| Crystal | Space group | System | Method | Remark | Result |
|---|---|---|---|---|---|
| bare β-Si3N4(0001) | - | Si atom (bonded to 2 H and 2 N, and to N of the surface) of intact adsorbed SiH2(NHtBu)2, coverage 0.67 per nm² | r2SCAN+rVV10 | the surface is metastable, as it has a lower form; partly dissociated, with a bond stretched by over 18%; at best metastable, as a reacted form is lower | r(Si-H) 1.47 Å; shortest Si–N bond length 1.93 Å; longest Si–N bond 2.17 Å; r(Si_ads–N_surf) 1.75 Å; Δz above the uppermost heavy atom of the adsorbate-free surface 1.3 Å |
| bare NiSi(010), in the setting Pnma, whose b is the shortest axis | - | surface Si atom (bonded to H, 4 Ni and Si; 0.2 Å above the adsorbate-free surface's top heavy atom) beside reacted BuSH (split into C4H9S (on Si) and H (on Si)), coverage 0.89 per nm² | r2SCAN+rVV10 | the thin slab distorts; the surface is metastable, as it has a lower form; other products may be lower | r(Si-H) 1.50 Å; shortest Si–Ni bond length 2.28 Å; longest Si–Ni bond 2.38 Å; bond length d(Si-Si) 2.57 Å |
| BN | F-43m | Si on B's site next to interstitial H, charge 0, C3v symmetry | HSE06 at r2SCAN's lattice | - | Si-H bond distance at the defect site 1.415 Å |